Simulation summary

The reaction O-H* + Ru(EtCp)2 → O-Ru(EtCp)* + EtCpH (Ru(EtCp)2 = bis(ethylcyclopentadienyl)ruthenium) at a full inhibitor layer of 1,2,4-triazole (bound by triazole + OH* → C2H2N3* + H2O; 3.4 per nm²), less one molecule per cell, on amorphous SiO2 with 4.1 OH per nm² (1.45 nm² cell, gas at 10 Pa) was studied in transition-state theory on optB88-vdW//r2SCAN+rVV10 (remark: not checked against measurements; one patch of a glass that a learned potential made; the slab has a lower form; with estimated vibrations), where its lg(k_des/s⁻¹) for gaseous product desorption, T = 250 °C equals 7.4. Within transition-state theory on rev-vdW-DF2//r2SCAN+rVV10, the reaction O-H* + InMe3 → O-InMe2* + CH4 (InMe3 = trimethylindium) at a full inhibitor layer of (dimethylamino)trimethylsilane (bound by SiMe3(NMe2) + H* → SiC3H9* + C2H7N; 2.5 per nm²), less one molecule per cell, on amorphous HfO2 surface with an OH density of 6.7 nm⁻² (10 Pa gas pressure, 1.19 nm² cell) (remark: not checked against measurements; one patch of a glass that a learned potential made; with estimated vibrations) is found to have an Arrhenius activation energy referenced to the adsorbed state at 250 °C of 0.80 eV, a log10 of the first-order rate constant for reaction of the adsorbed species, in s⁻¹, at 250 °C of 5.4, a common logarithm of the rate coefficient for the reverse process (per second) at 250 °C of 3.6 and a log10 of the reaction probability at 250 °C of -5.9. H2 adsorbed on β-Si3N4(0001) with 6.0 OH and 6.0 NH per nm², carrying the product of Ru(chd)(CO)3 → Ru(chd)(CO)2* + CO (1.50 nm² supercell) was studied in transition-state theory on ωB97M-V//r2SCAN+rVV10 (remark: not checked against measurements; the reference surface relaxed to a lower form; the slab has a lower form), where its decadic logarithm of the molecular desorption rate constant in s⁻¹ at 150 °C equals 12.9, its decadic logarithm of the molecular desorption rate constant in s⁻¹ at 250 °C equals 12.9, its decadic logarithm of the molecular desorption rate constant in s⁻¹ at 350 °C equals 12.9 and its decadic logarithm of the molecular desorption rate constant in s⁻¹ at 450 °C equals 12.9. Within transition-state theory on r2SCAN+rVV10, MoCl5 adsorbed on a full inhibitor layer of (3-aminopropyl)triethoxysilane (bound by APTES → SiC7H18NO2* + C2H5O*; 1.3 per nm²), less one molecule per cell, on clean W(110) surface (10 Pa gas pressure, 1.48 nm² cell) (remark: not checked against measurements; with estimated vibrations) is found to have a log10 of the equilibrium site occupancy (fraction of sites) by the intact molecule at 400 °C, neglecting reactions of 0.0. The reaction Ru(EtCp)2 → C14H17Ru* + H* (by C-H scission; Ru(EtCp)2 = bis(ethylcyclopentadienyl)ruthenium) at a full inhibitor layer of acetone (bound by acetone → C3H5O* + ½ H2; 4.4 per nm²) on bare Ru(0001) (1.57 nm² cell) was studied in r2SCAN+rVV10 (remark: a spectator ligand has slipped on or left its metal; an unconfirmed saddle; the inhibitors move aside, over an unknown barrier), where its Bader charge of the reacting Ru atom at the transition state equals 0.13 e, its Bader charge of the reacting C atom at the transition state equals -0.30 e and its Bader charge of the reacting H atom at the transition state equals -0.02 e. Within RPBE//r2SCAN+rVV10, the reaction Ru(C6H6)(chd) → C12H13Ru* + H* (by C-H scission; Ru(C6H6)(chd) = (benzene)(1,3-cyclohexadiene)ruthenium) on O-terminated TiN(111) with 1 ML O on the sites of the next N layer and H on 1/3 of the O atoms (0.93 nm² supercell) (remark: not checked against measurements; other bonds change too) is found to have a reaction energy with the products still adsorbed, referenced to the separated reactants of 2.73 eV. Bis(ethylcyclopentadienyl)ruthenium adsorbed on a full inhibitor layer of thiophene (bound by thiophene → C4H3S* + ½ H2; 4.7 per nm²), less one molecule per cell, on clean Cu(111) surface (10 Pa gas pressure, 1.48 nm² cell) was studied in transition-state theory on rev-vdW-DF2//r2SCAN+rVV10 (remark: not checked against measurements; with estimated vibrations), where its log10 of the equilibrium site occupancy (fraction of sites) by the intact molecule at 250 °C, neglecting reactions equals -7.3.